## Rh-for-W substitution in amorphous W39Si23N38, mean over sites
r2SCAN meta-GGA results
remark: not checked against measurements; a learned potential made the glass
substitutional formation energy referenced to bulk Rh and bulk W: -0.54 eV

## O_Al defect 2.1 Å beneath the Al/Ni-terminated (110) surface of NiAl, O relaxes off the site
BEEF-vdW on rescaled rev-vdW-DF2 geometries results
remark: the same calculation in rev-vdW-DF2 missed its lab check on pure metals; metastable, as the impurity lies over 1 eV lower away from the site
substitutional formation energy E_f (μ_O from gaseous H2O minus H2, μ_Al from bulk solid Al): 3.49 eV
E_seg (vs. equivalent site 4.2 Å deep, negative when this site is preferred): -0.12 eV

## Hf substituting for one Ir atom in the first layer of the Ir(100) surface
r2SCAN+rVV10 on rescaled rev-vdW-DF2 geometries results
remark: the same calculation in rev-vdW-DF2 missed its lab check on pure metals; the real surface reconstructs, unlike this one
E_sub (Hf replacing Ir, solid Hf and Ir as references): -2.99 eV
E_seg (vs. equivalent site 3.8 Å deep, negative when this site is preferred): -0.57 eV

## Si-terminated CoSi2(111) surface with one Si atom at 4.5 Å depth replaced by Ag
r2SCAN+rVV10 on rescaled rev-vdW-DF2 geometries results
remark: the same calculation in rev-vdW-DF2 missed its lab check on pure metals; the thin clean slab is slightly more stable with its upper planes slid
E_sub (Ag replacing Si, solid Ag and Si as references): 2.55 eV
E_seg (vs. equivalent site 6.1 Å deep, negative when this site is preferred): 0.01 eV

## single Si dopant replacing a host atom 1.8 Å under the Cu(100) surface
rev-vdW-DF2 results
remark: this method missed its lab check on pure metals
E_sub (Si replacing Cu, solid Si and Cu as references): -0.15 eV
E_seg (vs. equivalent site 5.4 Å deep, negative when this site is preferred): 0.12 eV

## Rh_Ni defect 0.3 Å beneath the Ni/Si-terminated (111) surface of NiSi, axes b < a < c
RPBE on rescaled rev-vdW-DF2 geometries results
remark: the same calculation in rev-vdW-DF2 missed its lab check on pure metals
reaction energy for substituting Rh for Ni, consuming solid Rh and forming ferromagnetic solid Ni: -0.71 eV
E_seg (vs. equivalent site 4.0 Å deep, negative when this site is preferred): -0.19 eV

## Ga substituting for one Mo atom at a depth of 3.1 Å in Si-terminated tetragonal MoSi2(112)
BEEF-vdW on rescaled rev-vdW-DF2 geometries results
remark: the same calculation in rev-vdW-DF2 missed its lab check on pure metals
substitution energy of Ga for Mo (Ga referenced to gas-phase GaH3 minus 3/2 H2, Mo to solid Mo): 1.95 eV
E_seg (vs. equivalent site 5.0 Å deep, negative when this site is preferred): -0.48 eV

## Si-terminated TaSi2(10-12) surface with one Si atom at 1.9 Å depth replaced by Ni
rev-vdW-DF2 results
remark: this method missed its lab check on pure metals
ΔE_subst with ferromagnetic Ni(s) as source and Si(s) as sink: 0.85 eV
E_seg (vs. equivalent site 4.2 Å deep, negative when this site is preferred): -0.16 eV

## Ag substituting for one W atom in the first layer of the W(110) surface
RPBE on rescaled rev-vdW-DF2 geometries results
remark: the same calculation in rev-vdW-DF2 missed its lab check on pure metals
E_sub (Ag replacing W, solid Ag and W as references): 0.50 eV
E_seg (vs. equivalent site 4.4 Å deep, negative when this site is preferred): -2.00 eV

## Ir-for-Ta substitution in amorphous Cu50Ta50, mean over sites
r2SCAN meta-GGA results
remark: not checked against measurements; a learned potential made the glass; only 2 sites gave a value
substitutional formation energy referenced to bulk Ir and bulk Ta: -1.09 eV

## substitutional B at the Si site 2.6 Å below the Si-terminated (011) surface of MnP-type RhSi, axes b < a < c
RPBE on rescaled rev-vdW-DF2 geometries results
remark: the same calculation in rev-vdW-DF2 missed its lab check on pure metals
substitution energy of B for Si (B referenced to gas-phase BH3 minus 3/2 H2, Si to solid Si): 0.99 eV
E_seg (vs. equivalent site 4.2 Å deep, negative when this site is preferred): -0.07 eV

## As in place of one Si atom 5.1 Å below the Si-terminated C49-TiSi2(021) surface, axes a < c < b
rev-vdW-DF2 results
remark: this method missed its lab check on pure metals; the real surface would probably be partly covered by its own adatoms
substitution energy of As for Si (As referenced to gas-phase AsH3 minus 3/2 H2, Si to solid Si): -0.54 eV

## Sc substituting for one Ru atom in the first layer of the Ru(0001) surface
RPBE on rescaled rev-vdW-DF2 geometries results
remark: the same calculation in rev-vdW-DF2 missed its lab check on pure metals
E_sub (Sc replacing Ru, solid Sc and Ru as references): -1.54 eV
E_seg (vs. equivalent site 4.2 Å deep, negative when this site is preferred): -1.45 eV

## Ru in place of one Mo atom 4.0 Å below the stepped Mo(321) surface
rev-vdW-DF2 results
remark: this method missed its lab check on pure metals
E_sub (Ru replacing Mo, solid Ru and Mo as references): 0.53 eV

## one bromine atom incorporated in delta-phase Ni2Si at the silicon lattice site 3.1 Å below the (100) surface terminated by nickel, axes b < a < c
RPBE on rescaled rev-vdW-DF2 geometries results
remark: the same calculation in rev-vdW-DF2 missed its lab check on pure metals; the clean slab may be magnetic
formation energy of substitutional Br on the Si site relative to HBr(g) − 1/2 H2(g) and Si(s): 4.65 eV

## Al-terminated γ-TiAl(110) with one Al atom replaced by Sb at a depth of 5.5 Å, indices of the four-atom cell
r2SCAN+rVV10 on rescaled rev-vdW-DF2 geometries results
remark: the same calculation in rev-vdW-DF2 missed its lab check on pure metals; the slab may have a lower magnetic state
substitution energy of Sb for Al (Sb referenced to gas-phase SbH3 minus 3/2 H2, Al to solid Al): -1.18 eV

## Ti_Al defect 4.4 Å beneath the Al/Ir-terminated (110) surface of IrAl
RPBE on rescaled rev-vdW-DF2 geometries results
remark: the same calculation in rev-vdW-DF2 missed its lab check on pure metals
E_sub (Ti replacing Al, solid Ti and Al as references): 0.01 eV

## single Ni dopant replacing a host atom 2.4 Å under the Al(111) surface
RPBE on rescaled rev-vdW-DF2 geometries results
remark: the same calculation in rev-vdW-DF2 missed its lab check on pure metals
ΔE_subst with ferromagnetic Ni(s) as source and Al(s) as sink: -0.68 eV
E_seg (vs. equivalent site 4.7 Å deep, negative when this site is preferred): 0.07 eV

## single Mg dopant replacing a host atom 4.5 Å under the Pd(111) surface
r2SCAN+rVV10 on rescaled rev-vdW-DF2 geometries results
remark: the same calculation in rev-vdW-DF2 missed its lab check on pure metals
E_sub (Mg replacing Pd, solid Mg and Pd as references): -2.17 eV

## In substituting for one Rh atom at a depth of 0.2 Å in Al/Rh-terminated RhAl(110), In relaxes off the site
rev-vdW-DF2 results
remark: this method missed its lab check on pure metals
substitution energy of In for Rh (In referenced to gas-phase InH3 minus 3/2 H2, Rh to solid Rh): -1.18 eV
E_seg (vs. equivalent site 4.3 Å deep, negative when this site is preferred): -3.01 eV

## Al-for-Ru substitution in amorphous Ru37Ta37N26, mean over sites
r2SCAN meta-GGA results
remark: not checked against measurements; a learned potential made the glass; only 2 sites gave a value
substitutional formation energy referenced to bulk Al and bulk Ru: -0.45 eV

## Al-terminated Al3Ta(110) surface with one Al atom at 5.3 Å depth replaced by In
rev-vdW-DF2 results
remark: this method missed its lab check on pure metals
substitution energy of In for Al (In referenced to gas-phase InH3 minus 3/2 H2, Al to solid Al): -1.03 eV

## In-for-Ti substitution in amorphous TiN, mean over sites
r2SCAN meta-GGA results
remark: not checked against measurements; a learned potential made the glass
substitutional formation energy referenced to bulk In and bulk Ti: 4.20 eV

## Sb in place of one Si atom 5.6 Å below the Si-terminated ZrSi2(021) surface, axes c < a < b
BEEF-vdW on rescaled rev-vdW-DF2 geometries results
remark: the same calculation in rev-vdW-DF2 missed its lab check on pure metals
substitution energy of Sb for Si (Sb referenced to gas-phase SbH3 minus 3/2 H2, Si to solid Si): 0.06 eV